Relaxed structures from a DFT study of SiH4 adsorbed on Si-terminated NbSi2(10-12) precovered with 3.9 N(CH3)2 per nm²

They can include metastable forms and reference structures, such as a clean host or a free molecule. Learned potentials proposed many of the starting structures, and made any amorphous part.

A slab (C12H40N6Nb27Si61), relaxed in rev-vdW-DF2 with the first 45 atoms held:
146
Lattice="14.3393 0 0 -4.658 10.7008 0 0 0 27.5" pbc="T T F"
Si 10.837 1.617 6
Si 6.56 2.243 6.037
Si -0.275 5.184 6
Si 9.787 5.81 6.037
Si 2.952 8.751 6
Si -1.325 9.377 6.037
Si 13.782 0.504 6.487
Si 2.67 4.071 6.487
Si 5.897 7.638 6.487
Nb 8.364 0.541 6.881
Si 4.105 1.081 6.863
Nb 11.592 4.108 6.881
Si 7.332 4.648 6.863
Nb 0.479 7.674 6.881
Si 10.559 8.215 6.863
Nb 0.284 2.986 7.313
Nb 3.511 6.553 7.313
Nb 6.738 10.12 7.313
Nb 1.702 0.082 7.744
Nb 4.929 3.648 7.744
Nb 8.156 7.215 7.744
Si 9.119 3.031 7.763
Si -1.993 6.598 7.763
Si 1.234 10.165 7.763
Si 12.238 1.901 8.138
Si 1.126 5.468 8.138
Si 4.353 9.035 8.138
Si 6.803 2.023 8.588
Si 2.526 2.649 8.626
Si 10.03 5.59 8.588
Si 5.753 6.216 8.626
Si -1.082 9.157 8.588
Si 8.981 9.783 8.626
Si 9.748 0.911 9.076
Si -1.364 4.478 9.076
Si 1.863 8.045 9.076
Nb 4.331 0.947 9.47
Si 0.071 1.487 9.451
Nb 7.558 4.514 9.47
Si 3.298 5.054 9.451
Nb 10.785 8.081 9.47
Si 6.525 8.621 9.451
Nb 10.589 3.393 9.901
Nb -0.523 6.96 9.901
Nb 2.704 10.526 9.901
Nb 12.004 0.508 10.306
Si 5.082 3.423 10.311
Nb 0.901 4.067 10.3
Si 8.332 7.017 10.339
Nb 4.121 7.647 10.286
Si -2.795 10.573 10.345
Si 8.223 2.261 10.736
Si 11.446 5.864 10.725
Si 0.334 9.455 10.705
Si 1.731 6.633 11.149
Si 12.839 3.084 11.182
Si 5.91 5.998 11.197
Si 9.16 9.551 11.201
Si 4.949 10.214 11.194
Si 2.7 2.414 11.291
Si 8.95 4.941 11.632
Si -2.139 8.488 11.704
Si 5.717 1.328 11.806
Nb 0.27 1.393 12.023
Nb 3.518 4.947 12.004
Nb 6.748 8.519 12.019
Si 2.624 8.948 12.138
Si 10.436 1.89 12.231
Si -0.658 5.443 12.171
Nb 6.581 3.795 12.358
Nb 3.391 0.196 12.476
Nb 9.793 7.343 12.534
Nb 0.142 7.97 12.849
Si 12.207 0.275 12.893
Si 1.118 3.934 12.904
Nb 11.174 4.454 12.918
Si 4.42 7.418 12.897
Nb 8.035 0.848 12.958
Si -3.777 9.841 13.137
Si 4.195 2.751 13.197
Si 7.305 6.202 13.152
Si -2.158 6.809 13.476
Si 1.18 10.238 13.536
Si 8.85 3.279 13.556
Si 2.053 6.368 13.748
Si 12.849 2.546 13.786
Si 5.184 9.813 13.872
H 9.475 7.385 14.436
N 3.556 1.61 14.521
H 1.448 1.979 14.529
H 11.22 4.478 14.775
Si 10.018 5.853 14.825
N -1.151 7.455 14.842
H 7.54 8.575 15.013
H -1.957 9.415 14.99
N 8.634 2.397 15.108
H 13.616 0.113 15.222
H 5.556 1.264 15.179
C 2.275 1.817 15.226
H -0.376 5.515 15.217
H 6.668 3.14 15.335
H 3.552 4.381 15.295
H 10.628 1.722 15.389
N 2.492 6.188 15.447
N 13.131 2.16 15.482
H 8.769 5.326 15.491
N 5.68 9.439 15.522
C 4.546 1.382 15.593
C -1.597 8.608 15.642
H 4.563 5.771 15.742
H 2.055 0.913 15.819
C -0.695 6.405 15.773
H 1.739 8.126 15.835
C 6.812 8.583 15.837
H 2.331 2.681 15.916
C 3.559 5.309 15.882
C 13.414 0.843 16.02
C 9.817 2.2 15.951
C 7.506 2.792 15.956
H 10.777 6.383 16.014
H 6.498 7.533 16.019
H 3.49 7.94 16.054
H 4.289 0.472 16.158
H -1.761 4.063 16.177
C 2.519 7.436 16.195
H -0.74 8.986 16.226
H 4.553 2.238 16.295
H 10.175 3.174 16.334
H -2.404 8.315 16.339
H 0.153 6.77 16.364
H 3.989 10.294 16.445
C -1.291 3.146 16.544
H -1.514 6.139 16.463
H 12.554 0.474 16.614
H 7.178 1.941 16.577
H 7.802 3.621 16.628
H -0.045 0.868 16.691
H 7.324 8.944 16.748
C 4.923 9.779 16.712
H 9.558 1.58 16.817
H -0.287 3.399 16.944
H 3.442 5.059 16.954
H 2.375 7.254 17.277
H 4.669 8.877 17.297
H 12.442 2.76 17.386
H 5.517 10.43 17.384

A slab (C12H40N6Nb27Si61), relaxed in rev-vdW-DF2 with the first 45 atoms held:
146
Lattice="14.3393 0 0 -4.658 10.7008 0 0 0 27.5" pbc="T T F"
Si 10.837 1.617 6
Si 6.56 2.243 6.037
Si -0.275 5.184 6
Si 9.787 5.81 6.037
Si 2.952 8.751 6
Si -1.325 9.377 6.037
Si 13.782 0.504 6.487
Si 2.67 4.071 6.487
Si 5.897 7.638 6.487
Nb 8.364 0.541 6.881
Si 4.105 1.081 6.863
Nb 11.592 4.108 6.881
Si 7.332 4.648 6.863
Nb 0.479 7.674 6.881
Si 10.559 8.215 6.863
Nb 0.284 2.986 7.313
Nb 3.511 6.553 7.313
Nb 6.738 10.12 7.313
Nb 1.702 0.082 7.744
Nb 4.929 3.648 7.744
Nb 8.156 7.215 7.744
Si 9.119 3.031 7.763
Si -1.993 6.598 7.763
Si 1.234 10.165 7.763
Si 12.238 1.901 8.138
Si 1.126 5.468 8.138
Si 4.353 9.035 8.138
Si 6.803 2.023 8.588
Si 2.526 2.649 8.626
Si 10.03 5.59 8.588
Si 5.753 6.216 8.626
Si -1.082 9.157 8.588
Si 8.981 9.783 8.626
Si 9.748 0.911 9.076
Si -1.364 4.478 9.076
Si 1.863 8.045 9.076
Nb 4.331 0.947 9.47
Si 0.071 1.487 9.451
Nb 7.558 4.514 9.47
Si 3.298 5.054 9.451
Nb 10.785 8.081 9.47
Si 6.525 8.621 9.451
Nb 10.589 3.393 9.901
Nb -0.523 6.96 9.901
Nb 2.704 10.526 9.901
Nb 12.003 0.507 10.297
Si 5.094 3.425 10.319
Nb 0.895 4.064 10.305
Nb 4.126 7.652 10.343
Si -2.804 10.566 10.341
Si 8.328 7.014 10.351
Si 8.213 2.269 10.73
Si 11.436 5.856 10.736
Si 0.313 9.458 10.702
Si 12.833 3.08 11.184
Si 5.936 6.003 11.214
Si 1.752 6.629 11.17
Si 9.168 9.548 11.194
Si 4.954 10.225 11.167
Si 2.697 2.417 11.284
Si 8.98 4.874 11.605
Si -2.155 8.482 11.713
Si 5.683 1.329 11.807
Nb 0.274 1.396 12.018
Nb 3.544 4.96 12.047
Nb 6.768 8.528 11.975
Si 2.523 8.984 12.048
Si 10.428 1.875 12.182
Si -0.658 5.436 12.167
Nb 6.588 3.779 12.378
Nb 3.365 0.189 12.47
Nb 9.766 7.33 12.574
Nb 0.132 7.958 12.848
Si 12.231 0.234 12.882
Nb 7.957 0.825 12.918
Si 1.126 3.943 12.912
Nb 11.164 4.421 12.937
Si -3.79 9.838 13.141
Si 4.155 2.728 13.213
Si 7.335 6.233 13.22
Si 4.781 6.987 13.283
Si 4.607 9.314 13.406
Si -2.177 6.786 13.467
Si 1.113 10.242 13.527
Si 8.841 3.208 13.609
Si 12.865 2.52 13.784
Si 2.097 6.449 13.792
N 3.514 1.567 14.531
H 9.509 7.425 14.468
H 1.414 1.985 14.555
N 6.135 6.572 14.742
H 11.18 4.438 14.798
Si 9.996 5.819 14.822
N -1.159 7.411 14.833
H 6.912 8.552 14.922
H 10.645 1.174 14.951
N 8.68 1.971 14.968
H -1.967 9.364 15.003
H 5.36 4.635 15.079
H 13.713 0.105 15.204
H 5.511 1.23 15.184
C 2.221 1.69 15.232
H -0.4 5.457 15.179
N 13.097 2.114 15.489
H 6.817 2.795 15.504
H 8.741 5.277 15.481
N 2.444 6.33 15.526
C 4.504 1.345 15.601
H 2.842 4.286 15.594
C 5.816 5.456 15.649
C 6.568 7.727 15.563
C -1.596 8.557 15.649
H 1.965 0.711 15.669
C 9.844 1.403 15.66
C -0.705 6.347 15.747
H 2.299 8.42 15.729
C 13.415 0.795 16.007
C 7.664 2.284 15.977
H 10.719 6.336 16.042
H 2.282 2.423 16.057
H 6.731 5.096 16.145
H 4.255 0.433 16.169
H 9.547 0.467 16.167
H 12.46 3.986 16.2
H 7.407 7.418 16.21
H 5.735 8.08 16.193
H -0.731 8.935 16.221
H 4.508 2.201 16.305
C 2.532 5.095 16.268
H 0.149 6.708 16.331
C 2.495 7.527 16.345
H 10.224 2.114 16.419
H 5.107 5.803 16.415
H -1.519 6.078 16.441
H -2.393 8.257 16.354
H 12.54 0.356 16.531
H 7.308 1.358 16.462
C 12.914 3.062 16.57
H -0.096 0.848 16.739
H 1.561 4.809 16.728
H 8.088 2.946 16.758
H 3.494 7.645 16.813
H -0.459 3.312 17.056
H 3.269 5.165 17.09
H 1.755 7.507 17.172
H 12.252 2.643 17.353

A slab (C12H40N6Nb27Si61), relaxed in rev-vdW-DF2 with the first 45 atoms held:
146
Lattice="14.3393 0 0 -4.658 10.7008 0 0 0 27.5" pbc="T T F"
Si 10.837 1.617 6
Si 6.56 2.243 6.037
Si -0.275 5.184 6
Si 9.787 5.81 6.037
Si 2.952 8.751 6
Si -1.325 9.377 6.037
Si 13.782 0.504 6.487
Si 2.67 4.071 6.487
Si 5.897 7.638 6.487
Nb 8.364 0.541 6.881
Si 4.105 1.081 6.863
Nb 11.592 4.108 6.881
Si 7.332 4.648 6.863
Nb 0.479 7.674 6.881
Si 10.559 8.215 6.863
Nb 0.284 2.986 7.313
Nb 3.511 6.553 7.313
Nb 6.738 10.12 7.313
Nb 1.702 0.082 7.744
Nb 4.929 3.648 7.744
Nb 8.156 7.215 7.744
Si 9.119 3.031 7.763
Si -1.993 6.598 7.763
Si 1.234 10.165 7.763
Si 12.238 1.901 8.138
Si 1.126 5.468 8.138
Si 4.353 9.035 8.138
Si 6.803 2.023 8.588
Si 2.526 2.649 8.626
Si 10.03 5.59 8.588
Si 5.753 6.216 8.626
Si -1.082 9.157 8.588
Si 8.981 9.783 8.626
Si 9.748 0.911 9.076
Si -1.364 4.478 9.076
Si 1.863 8.045 9.076
Nb 4.331 0.947 9.47
Si 0.071 1.487 9.451
Nb 7.558 4.514 9.47
Si 3.298 5.054 9.451
Nb 10.785 8.081 9.47
Si 6.525 8.621 9.451
Nb 10.589 3.393 9.901
Nb -0.523 6.96 9.901
Nb 2.704 10.526 9.901
Nb 11.999 0.512 10.298
Si 5.097 3.442 10.313
Nb 0.888 4.056 10.297
Si 8.337 6.978 10.34
Nb 4.126 7.642 10.292
Si -2.819 10.57 10.307
Si 8.226 2.292 10.749
Si 11.439 5.849 10.742
Si 0.345 9.43 10.688
Si 1.73 6.607 11.107
Si 12.829 3.061 11.199
Si 5.95 6.003 11.201
Si 9.135 9.552 11.209
Si 4.944 10.205 11.18
Si 2.705 2.472 11.307
Si 8.945 4.863 11.745
Si -2.149 8.47 11.683
Si 5.746 1.321 11.752
Nb 0.295 1.392 12.025
Nb 3.564 4.963 11.976
Nb 6.752 8.517 12.013
Si -0.638 5.422 12.178
Si 2.545 8.999 12.152
Si 10.365 1.896 12.322
Nb 3.336 0.207 12.36
Nb 6.59 3.785 12.381
Nb 9.809 7.35 12.5
Nb 0.103 7.967 12.817
Si 12.182 0.27 12.881
Nb 7.97 0.774 12.906
Si 1.148 3.838 12.941
Nb 11.19 4.439 12.942
Si 4.378 7.469 12.894
Si -3.715 9.856 13.081
Si 7.339 6.211 13.161
Si 4.179 2.751 13.297
Si 1.924 6.278 13.484
Si -2.134 6.79 13.475
Si 0.929 10.298 13.53
Si 12.752 2.466 13.823
Si 8.748 3.19 13.836
Si 5.181 9.799 13.793
H 9.561 7.663 14.355
H 11.02 4.637 14.808
Si 10.063 6.081 14.808
N -1.127 7.518 14.821
N 2.022 10.697 14.922
N 3.77 2.878 15.005
H 2.744 8.681 14.998
H -2.123 9.388 14.986
H 2.966 0.943 15.192
H 4.506 4.846 15.185
H -0.273 5.61 15.206
H 13.402 0.01 15.279
H 6.354 7.581 15.307
H 5.896 1.893 15.433
N 13.101 2.09 15.509
H 6.617 3.87 15.545
H 8.796 5.704 15.49
N 5.564 9.525 15.48
N 8.63 3.254 15.615
C -1.61 8.656 15.623
C 2.958 1.913 15.714
C 3.867 4.133 15.727
C -0.547 6.524 15.748
C 2.374 9.465 15.667
H 1.904 2.25 15.774
C 6.261 0.986 15.918
H 2.868 4.607 15.853
H 9.407 0.687 15.984
C 13.617 0.82 15.991
H 10.88 6.614 15.955
C 6.309 8.409 16.028
H 10.62 2.723 16.055
H -0.751 9.159 16.1
H 0.371 0.844 16.159
H -1.632 4.046 16.154
H 0.359 6.942 16.218
H 1.485 9.083 16.204
C 7.453 3.812 16.257
H 7.353 8.69 16.282
H -2.308 8.313 16.408
H 3.147 9.695 16.41
C 5.402 10.617 16.419
C -1.116 3.143 16.501
C 9.749 3.189 16.531
H -1.278 6.273 16.537
H 5.454 0.575 16.556
H 7.117 1.229 16.563
H 7.641 4.843 16.619
H 11.026 0.391 16.673
H 3.33 1.764 16.747
H -0.055 3.401 16.704
H 4.288 3.965 16.738
H 10.044 4.196 16.898
H 13.14 0.562 16.956
H 5.825 8.04 16.953
H 7.152 3.208 17.132
H 9.475 2.592 17.423
H 4.951 10.262 17.368
H 12.769 2.827 17.459

A slab (C12H40N6Nb27Si61), relaxed in rev-vdW-DF2 with the first 45 atoms held:
146
Lattice="14.3393 0 0 -4.658 10.7008 0 0 0 27.5" pbc="T T F"
Si 10.837 1.617 6
Si 6.56 2.243 6.037
Si -0.275 5.184 6
Si 9.787 5.81 6.037
Si 2.952 8.751 6
Si -1.325 9.377 6.037
Si 13.782 0.504 6.487
Si 2.67 4.071 6.487
Si 5.897 7.638 6.487
Nb 8.364 0.541 6.881
Si 4.105 1.081 6.863
Nb 11.592 4.108 6.881
Si 7.332 4.648 6.863
Nb 0.479 7.674 6.881
Si 10.559 8.215 6.863
Nb 0.284 2.986 7.313
Nb 3.511 6.553 7.313
Nb 6.738 10.12 7.313
Nb 1.702 0.082 7.744
Nb 4.929 3.648 7.744
Nb 8.156 7.215 7.744
Si 9.119 3.031 7.763
Si -1.993 6.598 7.763
Si 1.234 10.165 7.763
Si 12.238 1.901 8.138
Si 1.126 5.468 8.138
Si 4.353 9.035 8.138
Si 6.803 2.023 8.588
Si 2.526 2.649 8.626
Si 10.03 5.59 8.588
Si 5.753 6.216 8.626
Si -1.082 9.157 8.588
Si 8.981 9.783 8.626
Si 9.748 0.911 9.076
Si -1.364 4.478 9.076
Si 1.863 8.045 9.076
Nb 4.331 0.947 9.47
Si 0.071 1.487 9.451
Nb 7.558 4.514 9.47
Si 3.298 5.054 9.451
Nb 10.785 8.081 9.47
Si 6.525 8.621 9.451
Nb 10.589 3.393 9.901
Nb -0.523 6.96 9.901
Nb 2.704 10.526 9.901
Nb 12.001 0.495 10.295
Si 5.081 3.421 10.297
Nb 0.89 4.068 10.297
Si 8.316 7.013 10.305
Nb 4.115 7.63 10.298
Si -2.786 10.58 10.307
Si 8.224 2.285 10.713
Si 11.454 5.851 10.713
Si 0.333 9.413 10.725
Si 12.82 3.049 11.139
Si 4.944 10.182 11.126
Si 2.724 2.442 11.217
Si 1.725 6.619 11.198
Si 5.925 6.026 11.279
Si 9.172 9.609 11.292
Si 5.714 1.321 11.729
Si 8.944 4.894 11.749
Si -2.126 8.452 11.752
Nb 0.331 1.404 11.982
Nb 3.55 4.934 12.008
Nb 6.788 8.542 11.985
Si 10.423 1.89 12.181
Si -0.712 5.45 12.177
Si 2.527 9.021 12.184
Nb 6.557 3.77 12.349
Nb 3.356 0.22 12.371
Nb 9.798 7.351 12.357
Si 12.259 0.289 12.924
Nb 7.958 0.832 12.886
Si 1.115 3.878 12.885
Nb 11.184 4.393 12.893
Si 4.323 7.391 12.928
Nb 0.121 7.903 12.909
Si 4.137 2.651 13.16
Si 7.338 6.328 13.269
Si -3.705 9.872 13.284
Si 13.007 2.696 13.524
Si 5.052 9.774 13.497
Si 8.811 3.194 13.572
Si -2.308 6.799 13.581
Si 0.94 10.307 13.586
Si 1.864 6.062 13.843
N 6.695 0.368 14.865
N 9.959 3.838 14.869
N 6.806 6.259 14.947
N -1.152 7.362 14.9
H 6.536 4.178 15.013
N -4.02 10.023 15.006
H 1.58 1.202 15.133
H 10.638 1.826 15.121
H 5.662 2.21 15.088
H 2.421 3.514 15.204
H -0.649 5.301 15.174
H 9.223 5.804 15.198
H 9.323 8.189 15.226
H 2.94 9.182 15.209
H -1.657 9.402 15.215
H 7 8.328 15.251
H 5.097 5.123 15.486
C 6.202 5.087 15.543
N 2.297 5.601 15.497
C 0.943 0.539 15.735
C 6.191 1.47 15.701
C 10.449 2.727 15.72
C 6.584 7.445 15.749
C 9.626 4.96 15.764
C -0.842 6.204 15.768
C -1.367 8.518 15.787
C 9.537 9.104 15.798
C 2.638 10.072 15.773
H 5.5 7.631 15.902
H 0.015 1.095 15.993
C 2.467 4.259 16.011
H 8.573 9.563 16.095
H 7.037 1.965 16.209
H 11.385 3.032 16.213
H 2.143 7.58 16.17
H 10.542 5.287 16.285
H -0.424 8.733 16.32
H 3.531 10.502 16.258
H -1.695 6.005 16.446
H 0.039 6.426 16.383
H 5.487 1.088 16.466
H 9.697 2.484 16.496
H 3.441 4.139 16.527
H 8.885 4.649 16.526
C 2.491 6.603 16.526
H -2.146 8.294 16.541
H 6.499 4.983 16.606
H 1.911 9.782 16.556
H 1.469 0.304 16.683
H 1.673 4.016 16.748
H 7.054 7.338 16.749
H 10.067 8.823 16.731
H 3.557 6.695 16.818
H -0.74 3.337 16.983
H 1.924 6.349 17.445
Si -0.638 3.3 18.469
H 0.489 2.411 18.872
H 12.427 2.777 19.04
H -0.393 4.678 18.983

A slab (C12H36N6Nb27Si60), relaxed in rev-vdW-DF2 with the first 45 atoms held:
141
Lattice="14.3393 0 0 -4.658 10.7008 0 0 0 27.5" pbc="T T F"
Si 10.837 1.617 6
Si 6.56 2.243 6.037
Si -0.275 5.184 6
Si 9.787 5.81 6.037
Si 2.952 8.751 6
Si -1.325 9.377 6.037
Si 13.782 0.504 6.487
Si 2.67 4.071 6.487
Si 5.897 7.638 6.487
Nb 8.364 0.541 6.881
Si 4.105 1.081 6.863
Nb 11.592 4.108 6.881
Si 7.332 4.648 6.863
Nb 0.479 7.674 6.881
Si 10.559 8.215 6.863
Nb 0.284 2.986 7.313
Nb 3.511 6.553 7.313
Nb 6.738 10.12 7.313
Nb 1.702 0.082 7.744
Nb 4.929 3.648 7.744
Nb 8.156 7.215 7.744
Si 9.119 3.031 7.763
Si -1.993 6.598 7.763
Si 1.234 10.165 7.763
Si 12.238 1.901 8.138
Si 1.126 5.468 8.138
Si 4.353 9.035 8.138
Si 6.803 2.023 8.588
Si 2.526 2.649 8.626
Si 10.03 5.59 8.588
Si 5.753 6.216 8.626
Si -1.082 9.157 8.588
Si 8.981 9.783 8.626
Si 9.748 0.911 9.076
Si -1.364 4.478 9.076
Si 1.863 8.045 9.076
Nb 4.331 0.947 9.47
Si 0.071 1.487 9.451
Nb 7.558 4.514 9.47
Si 3.298 5.054 9.451
Nb 10.785 8.081 9.47
Si 6.525 8.621 9.451
Nb 10.589 3.393 9.901
Nb -0.523 6.96 9.901
Nb 2.704 10.526 9.901
Nb 12.003 0.505 10.302
Si 5.083 3.435 10.317
Nb 0.902 4.065 10.296
Si 8.312 7.01 10.309
Nb 4.121 7.633 10.286
Si -2.786 10.573 10.341
Si 8.226 2.27 10.73
Si 11.454 5.869 10.706
Si 0.333 9.438 10.724
Si 12.84 3.096 11.187
Si 1.711 6.63 11.196
Si 9.176 9.584 11.209
Si 4.954 10.2 11.173
Si 2.698 2.417 11.29
Si 5.931 6.01 11.267
Si 8.963 4.948 11.63
Si -2.139 8.489 11.714
Si 5.712 1.33 11.802
Nb 0.269 1.397 12.028
Nb 3.515 4.957 12.019
Nb 6.773 8.505 12.005
Si 2.634 8.97 12.144
Si 10.419 1.914 12.192
Si -0.689 5.475 12.196
Nb 6.603 3.791 12.36
Nb 9.785 7.379 12.401
Nb 3.388 0.197 12.471
Nb 11.197 4.44 12.826
Si 12.23 0.335 12.885
Si 1.119 3.981 12.902
Si 4.457 7.46 12.884
Nb 0.145 7.965 12.922
Nb 8.041 0.892 12.951
Si 4.195 2.755 13.192
Si 7.473 6.167 13.199
Si -3.777 9.808 13.173
Si -2.306 6.81 13.518
Si 1.182 10.246 13.547
Si 8.884 3.363 13.617
Si 12.979 2.696 13.812
Si 5.349 10 13.769
Si 2.252 6.598 13.89
N 3.549 1.611 14.507
H 1.452 2.006 14.492
N -1.223 7.452 14.841
N 8.614 2.235 15.031
H 4.452 5.111 14.992
H -1.939 9.445 15.013
H 5.529 1.208 15.186
C 2.274 1.868 15.198
H -0.486 5.494 15.239
H 7.674 8.942 15.204
H 13.921 0.294 15.288
H 10.659 1.714 15.274
H 6.661 3.001 15.303
N 5.66 9.528 15.429
N 13.144 2.248 15.51
N 2.805 6.308 15.543
C 4.52 1.357 15.588
C -1.673 8.596 15.655
H 2.042 0.997 15.834
H 2.338 2.767 15.843
C -0.934 6.343 15.773
H 6.598 7.647 15.779
C 6.803 8.738 15.843
C 9.782 1.963 15.881
C 7.506 2.64 15.905
C 3.908 5.433 15.892
H 3.649 9.903 15.941
C 13.555 0.975 16.07
H 12.172 4 16.136
H 4.23 0.455 16.151
H 4.548 2.214 16.289
H -1.868 6.017 16.266
H -2.551 8.324 16.271
H 4.233 8.269 16.334
H -0.848 8.902 16.322
C 4.519 9.333 16.305
H 3.557 4.525 16.425
H 1.493 7.678 16.446
H 7.18 1.789 16.527
H 10.008 2.86 16.485
H 12.704 0.488 16.583
H 9.574 1.129 16.567
C 12.776 3.186 16.556
H 7.827 3.461 16.577
H 4.623 5.952 16.562
H -0.248 6.686 16.553
C 2.162 6.851 16.723
H 0.022 1.108 16.819
H 7.068 8.971 16.892
H -0.671 3.62 17.053
H 12.177 2.68 17.336
H 1.589 6.082 17.279
H 4.755 9.655 17.339
H 2.917 7.248 17.426
